Simulation summary

LDA predicts that a film with its surfaces parallel to the (100) planes of Ir4Al (approx. thickness: 9 Å, orientation: {310} (parent cubic basis)) has an electronic DOS in a window of about ±0.2 eV centered on the Fermi energy of 0.919 states/eV per atom.

r²SCAN+D3(BJ) gives monoclinic Ta2CS2 [C2/m, No. 12] a V/N of 16 A^3/atom.

r²SCAN+D3(BJ) predicts that a 2D sheet of rhombohedral Bi2Te3 [R3m, No. 160] (3 monolayers) has an electron effective mass of 0.10 m_0.

PBEsol gives tetragonal Rh3Ni3Cu2Al8 [P4/mmm, No. 123] an electronic DOS in a window of about ±0.4 eV centered on the Fermi energy of 0.386 states/eV per atom.

r2SCAN predicts that a film with its surfaces parallel to the (10-10) planes of Fe3Al (t_film ≈ 9 Å, surface ∥ parent {10-10}_hex, Ru replacing the outermost Fe) has a total magnetic moment per atom of 1.6 Bohr magnetons per atom.

HISS+SOC gives the (010) surface of SnGeBi2Se5 [Cm] (5.8 Å film) a theoretical energy gap of 1.4 eV.

OFR2 gives a neutral Sn vacancy defect (VSn) in hexagonal Sc5Sn3 [P6_3/mcm, No. 193] (32 atoms per supercell) an electronic DOS in a window of about ±0.4 eV centered on the Fermi energy of 0.838 states/eV per atom.

HSE06 predicts that Al-site Zn (ZnAl) in hexagonal ZrAgAl [P6_3/mmc, No. 194] (1 out of 12) has an electronic DOS in a window of about ±0.4 eV centered on the Fermi energy of 0.562 states/eV per atom.